First-principles data

HSE06 gives Zn$_2$N (Pnnm, no. 58) a formation energy of 0.38 eV/atom.
SOGGA predicts that YBiO$_4$ (I4$_1$/amd, no. 141) (remark: doubtful: it includes the strain energy of another functional's geometry) has a formation energy of -1.88 eV/atom.
MACE-MPA-0 (machine-learned potential) predicts that TiZrMoSi$_6$ (P2, no. 3) has a formation energy of -0.49 eV/atom.
r2SCAN predicts that Pb$_2$Sn$_2$ZnTe$_5$ (P3m1, no. 156) has a formation energy of -0.39 eV/atom.
r2SCAN+D3(BJ) gives BaIr$_2$BAs (I4mm, no. 107) a formation energy of -0.66 eV/atom.
r2SCAN predicts that CrNiIrPt (Pmmm) has a formation energy of -0.17 eV/atom.
r2SCAN+D3(BJ)-ATM predicts that Cs$_2$OsO$_2$F$_4$ (C2/m, no. 12) has a formation energy of -2.28 eV/atom.
PBEsol gives MoIr$_2$Si$_2$ (P$\bar{3}$m1, no. 164) a formation energy of -0.35 eV/atom.
MACE-MPA-0 (machine-learned potential) gives LuSc$_2$N (R$\bar{3}$m, no. 166) a formation energy of -0.92 eV/atom.
r2SCAN predicts that K2NiF4-type Ca2SiO4 (I4/mmm) has a formation energy of -3.17 eV/atom. In experiments on Ca2SiO4 (larnite, P21/c), the formation enthalpy is -2307 kJ/mol (298 K).
PET-MAD-S 1.6 (machine-learned potential) gives GaAlPSb (Pmc2$_1$, no. 26) a formation energy of -0.37 eV/atom.
r2SCAN+SOC gives VWN (Imma, no. 74) a formation energy of -0.59 eV/atom.
HSE06 predicts that MgTiAgIn (P4mm) has a formation energy of -0.08 eV/atom.
r2SCAN predicts that Co$_3$Ge$_2$ (R$\bar{3}$m, no. 166) has a formation energy of -0.03 eV/atom.
PET-OMat-S (machine-learned potential) predicts that In2SeCl4 (I4/mmm) has a formation energy of -0.74 eV/atom.
rev-vdW-DF2 predicts that KAuS (Pnma, no. 62) (remark: doubtful: it includes the strain energy of another functional's geometry) has a formation energy of -0.79 eV/atom.
vdW-DF-C09 predicts that CaLaPdCu (F$\bar{4}$3m, no. 216) has a formation energy of -0.40 eV/atom.
rSCAN gives Ag$_2$CuSi (P4/mmm, no. 123) (remark: doubtful: it includes the strain energy of another functional's geometry) a formation energy of 0.29 eV/atom.
rSCAN predicts that BaSrW$_2$O$_8$ (I$\bar{4}$, no. 82) (remark: doubtful: it includes the strain energy of another functional's geometry) has a formation energy of -2.88 eV/atom.
rev-vdW-DF2 predicts that Sn$_2$TiTe$_6$ (C2/m, no. 12) has a formation energy of -0.33 eV/atom.
LDA predicts that Ba$_4$SrAu$_2$S$_4$O$_4$ (Immm, no. 71) (remark: doubtful: it includes the strain energy of another functional's geometry) has a formation energy of -1.76 eV/atom.
r2SCAN+D3(BJ) gives LiHgCl3 (C2/m) a formation energy of -1.28 eV/atom.
PBEsol+D3(BJ) predicts that Zn$_4$CdS$_3$Te$_2$ (P1, no. 1) (remark: doubtful: it includes the strain energy of another functional's geometry) has a formation energy of -0.58 eV/atom.
PET-OMAD-S (machine-learned potential) gives MgSrRh$_4$ (F$\bar{4}$3m, no. 216) a formation energy of -0.16 eV/atom.
r2SCAN predicts that Ba$_3$In$_4$O$_9$ (R3, no. 146) has a formation energy of -2.24 eV/atom.
HSE06 gives Mg$_2$NiO$_3$ (Immm, no. 71) a formation energy of -2.37 eV/atom.
TM predicts that Hf$_2$OSe (R3m, no. 160) has a formation energy of -1.65 eV/atom.
HSE06 predicts that HfAgCuIn (F$\bar{4}$3m, no. 216) (remark: doubtful: it includes the strain energy of another functional's geometry) has a formation energy of -0.10 eV/atom.
PET-MAD-S 1.6 (machine-learned potential) gives LiAuTe (F-43m) a formation energy of -0.62 eV/atom.
RPA@r2SCAN predicts that Ru$_2$O$_5$ (C2/m, no. 12) (remark: doubtful: it includes the strain energy of another functional's geometry) has a formation energy of -0.70 eV/atom.
LDA predicts that GaAl$_3$N$_2$Sb$_2$ (Cmm2, no. 35) has a formation energy of -0.47 eV/atom.
r2SCAN predicts that Sn2O (P-3m1) has a formation energy of -0.39 eV/atom.